ZnO, O monovacancy next to a Li-on-Zn substitution, charge 0, spin 1/2, about Cs symmetry, nucleus: Li with 3 O at 1.88 Å, part of the defect, 3.56 Å from the atom with the most spin by HSE06 (remark: this charge is never the stable one) -> ⁷Li principal hyperfine coupling constant of smallest magnitude 0.75 MHz, ⁷Li A-tensor eigenvalue with the second-largest absolute value 0.76 MHz, ⁷Li A-tensor eigenvalue with the largest absolute value 3.78 MHz
AlN, Li-on-Al substitution next to a Ca-on-Al substitution, charge 0, spin 1/2, about C1 symmetry, nucleus: Li with 4 N at 1.87 to 2.04 Å, part of the defect, 2.04 Å from the atom with the most spin by HSE06 -> ⁷Li principal hyperfine coupling constant of smallest magnitude -1.02 MHz, ⁷Li A-tensor eigenvalue with the second-largest absolute value -3.98 MHz, ⁷Li A-tensor eigenvalue with the largest absolute value -9.72 MHz